solid Ti(C5H5)2(OMe)Cl (molecular crystal, space group Pbca, Z = 8) was studied in rev-vdW-DF2, where its shortest intermolecular Ti-C contact equals 4.30 Å.